Computed values

We ran a collision-limit estimate on CCSD(T)//PBE0-D3(BJ) on the gas-phase reaction IrCp(CO)(NCMe) → IrCp(CO) + MeCN (NCMe: acetonitrile) (remark: not checked against measurements; a ground state's spin is unsure) and found that its maximum possible log10 k∞ at 200 °C, k∞ in s⁻¹ is 0.6.

We ran a collision-limit estimate on CCSD(T)//PBE0-D3(BJ) on the gas-phase reaction AlMeCl2(NCMe) → AlMeCl2 + MeCN (NCMe: acetonitrile) (remark: not checked against measurements) and found that its maximum possible log10 k∞ at 200 °C, k∞ in s⁻¹ is 6.8, its maximum possible log10 k∞ at 300 °C, k∞ in s⁻¹ is 8.7 and its maximum possible log10 k∞ at 400 °C, k∞ in s⁻¹ is 10.0.

We ran a collision-limit estimate on ωB97M(2)//PBE0-D3(BJ) on the gas-phase reaction Ti(vinyl)(OMe)3 → Ti(OMe)3 + vinyl (remark: not checked against measurements) and found that its maximum possible log10 k∞ at 200 °C, k∞ in s⁻¹ is -10.9, its maximum possible log10 k∞ at 300 °C, k∞ in s⁻¹ is -5.6 and its maximum possible log10 k∞ at 400 °C, k∞ in s⁻¹ is -1.8.

When the gas-phase reaction Ir(C5Me5)(C2H4)2 → Ir(C2H4)2 + C5Me5 is calculated with a collision-limit estimate on ωB97M(2)//PBE0-D3(BJ) (remark: not checked against measurements; far from the other functionals), the maximum possible log10 k∞ at 200 °C, k∞ in s⁻¹ is -24.9, the maximum possible log10 k∞ at 300 °C, k∞ in s⁻¹ is -17.0 and the maximum possible log10 k∞ at 400 °C, k∞ in s⁻¹ is -11.5.

When the gas-phase reaction LaCp2(OSiMe3) → LaCp2 + OSiMe3 is calculated with a collision-limit estimate on r2SCAN-D4//PBE0-D3(BJ) (remark: not checked against measurements), the maximum possible log10 k∞ at 200 °C, k∞ in s⁻¹ is -38.2, the maximum possible log10 k∞ at 300 °C, k∞ in s⁻¹ is -28.1 and the maximum possible log10 k∞ at 400 °C, k∞ in s⁻¹ is -21.0.

When the gas-phase reaction BH3(py) → BH3 + pyridine (py: pyridine) is calculated with a collision-limit estimate on PBE0-D3(BJ) (remark: not checked against measurements), the maximum possible log10 k∞ at 200 °C, k∞ in s⁻¹ is 0.9.

We ran a collision-limit estimate on r2SCAN-D4//PBE0-D3(BJ) on the gas-phase reaction InMeCl2 → InCl2 + Me (remark: not checked against measurements) and found that its maximum possible log10 k∞ at 200 °C, k∞ in s⁻¹ is -8.5, its maximum possible log10 k∞ at 300 °C, k∞ in s⁻¹ is -3.9 and its maximum possible log10 k∞ at 400 °C, k∞ in s⁻¹ is -0.7.

We ran a collision-limit estimate on ωB97M(2)//PBE0-D3(BJ) on the gas-phase reaction Sn(iPr-amd)2 → Sn(iPr-amd) + iPr-amd (iPr-amd: N,N'-diisopropylacetamidinato) (remark: not checked against measurements) and found that its maximum possible log10 k∞ at 400 °C, k∞ in s⁻¹ is -2.0.

We ran a collision-limit estimate on PBE0-D3(BJ) on the gas-phase reaction Re(SiH3)(CO)5 → Re(CO)5 + SiH3 (remark: not checked against measurements) and found that its maximum possible log10 k∞ at 200 °C, k∞ in s⁻¹ is -12.2, its maximum possible log10 k∞ at 300 °C, k∞ in s⁻¹ is -6.9 and its maximum possible log10 k∞ at 400 °C, k∞ in s⁻¹ is -3.1.

We ran a collision-limit estimate on PBE0-D3(BJ) on the gas-phase reaction Ge(Me-amd)2 → Ge(Me-amd) + Me-amd (Me-amd: N,N'-dimethylacetamidinato) (remark: not checked against measurements) and found that its maximum possible log10 k∞ at 400 °C, k∞ in s⁻¹ is -1.6.

We ran a collision-limit estimate on r2SCAN-D4//PBE0-D3(BJ) on the gas-phase reaction LaCp2(iBu) → LaCp2 + iBu (remark: not checked against measurements) and found that its maximum possible log10 k∞ at 200 °C, k∞ in s⁻¹ is -6.0, its maximum possible log10 k∞ at 300 °C, k∞ in s⁻¹ is -1.4 and its maximum possible log10 k∞ at 400 °C, k∞ in s⁻¹ is 1.9.

We ran a collision-limit estimate on ωB97M-V//PBE0-D3(BJ) on the gas-phase reaction MoCl4(NMe2) → MoCl4 + NMe2 (remark: not checked against measurements; unsure, as CCSD(T) disagrees) and found that its maximum possible log10 k∞ at 200 °C, k∞ in s⁻¹ is 1.4.

When the gas-phase reaction LaCp2Me → LaCp2 + Me is calculated with a collision-limit estimate on ωB97M-V//PBE0-D3(BJ) (remark: not checked against measurements), the maximum possible log10 k∞ at 200 °C, k∞ in s⁻¹ is -12.4, the maximum possible log10 k∞ at 300 °C, k∞ in s⁻¹ is -7.1 and the maximum possible log10 k∞ at 400 °C, k∞ in s⁻¹ is -3.4.

We ran a collision-limit estimate on PBE0-D3(BJ) on the gas-phase reaction YCp2Br → YCp2 + Br (remark: not checked against measurements) and found that its maximum possible log10 k∞ at 200 °C, k∞ in s⁻¹ is -35.4, its maximum possible log10 k∞ at 300 °C, k∞ in s⁻¹ is -26.3 and its maximum possible log10 k∞ at 400 °C, k∞ in s⁻¹ is -19.9.

When the gas-phase reaction Ir(Me-amd)3 → Ir(Me-amd)2 + Me-amd (Me-amd: N,N'-dimethylacetamidinato) is calculated with a collision-limit estimate on r2SCAN-D4//PBE0-D3(BJ) (remark: not checked against measurements), the maximum possible log10 k∞ at 400 °C, k∞ in s⁻¹ is 1.1.

We ran a collision-limit estimate on ωB97M-V//PBE0-D3(BJ) on the gas-phase reaction Ir(C5Me5)(cod) → Ir(cod) + C5Me5 (cod: 1,5-cyclooctadiene) (remark: not checked against measurements) and found that its maximum possible log10 k∞ at 200 °C, k∞ in s⁻¹ is -32.7, its maximum possible log10 k∞ at 300 °C, k∞ in s⁻¹ is -23.4 and its maximum possible log10 k∞ at 400 °C, k∞ in s⁻¹ is -16.8.

We ran a collision-limit estimate on r2SCAN-D4//PBE0-D3(BJ) on the gas-phase reaction Al(OAc)3 → Al(OAc)2 + OAc (remark: not checked against measurements) and found that its maximum possible log10 k∞ at 200 °C, k∞ in s⁻¹ is -39.1, its maximum possible log10 k∞ at 300 °C, k∞ in s⁻¹ is -28.7 and its maximum possible log10 k∞ at 400 °C, k∞ in s⁻¹ is -21.3.

When the gas-phase reaction HfCl(OMe)3 → Hf(OMe)3 + Cl is calculated with a collision-limit estimate on CCSD(T)//PBE0-D3(BJ) (remark: not checked against measurements), the maximum possible log10 k∞ at 200 °C, k∞ in s⁻¹ is -39.2, the maximum possible log10 k∞ at 300 °C, k∞ in s⁻¹ is -29.2 and the maximum possible log10 k∞ at 400 °C, k∞ in s⁻¹ is -22.2.

We ran a collision-limit estimate on ωB97M(2)//PBE0-D3(BJ) on the gas-phase reaction W(CO)5(NCMe) → W(CO)5 + MeCN (NCMe: acetonitrile) (remark: not checked against measurements) and found that its maximum possible log10 k∞ at 200 °C, k∞ in s⁻¹ is 1.1, its maximum possible log10 k∞ at 300 °C, k∞ in s⁻¹ is 4.0 and its maximum possible log10 k∞ at 400 °C, k∞ in s⁻¹ is 6.1.

When the gas-phase reaction Hf(vinyl)(OMe)3 → Hf(OMe)3 + vinyl is calculated with a collision-limit estimate on r2SCAN-D4//PBE0-D3(BJ) (remark: not checked against measurements), the maximum possible log10 k∞ at 200 °C, k∞ in s⁻¹ is -17.0, the maximum possible log10 k∞ at 300 °C, k∞ in s⁻¹ is -10.6 and the maximum possible log10 k∞ at 400 °C, k∞ in s⁻¹ is -6.1.

We ran a collision-limit estimate on ωB97M(2)//PBE0-D3(BJ) on the gas-phase reaction Fe(PF3)5 → Fe(PF3)4 + PF3 (remark: not checked against measurements; far from the other functionals) and found that its maximum possible log10 k∞ at 400 °C, k∞ in s⁻¹ is -2.2.

We ran a collision-limit estimate on r2SCAN-D4//PBE0-D3(BJ) on the gas-phase reaction Ni(OAc)2 → Ni(OAc) + OAc (remark: not checked against measurements; a ground state's spin is unsure) and found that its maximum possible log10 k∞ at 200 °C, k∞ in s⁻¹ is -25.9, its maximum possible log10 k∞ at 300 °C, k∞ in s⁻¹ is -18.1 and its maximum possible log10 k∞ at 400 °C, k∞ in s⁻¹ is -12.6.

We ran a collision-limit estimate on PBE0-D3(BJ) on the gas-phase reaction Zr(NH2)(OMe)3 → Zr(NH2)(OMe)2 + OMe (remark: not checked against measurements) and found that its maximum possible log10 k∞ at 200 °C, k∞ in s⁻¹ is -30.7, its maximum possible log10 k∞ at 300 °C, k∞ in s⁻¹ is -22.1 and its maximum possible log10 k∞ at 400 °C, k∞ in s⁻¹ is -16.0.

When the gas-phase reaction TiF(OMe)3 → Ti(OMe)3 + F is calculated with a collision-limit estimate on PBE0-D3(BJ) (remark: not checked against measurements), the maximum possible log10 k∞ at 200 °C, k∞ in s⁻¹ is -42.9, the maximum possible log10 k∞ at 300 °C, k∞ in s⁻¹ is -32.3 and the maximum possible log10 k∞ at 400 °C, k∞ in s⁻¹ is -24.8.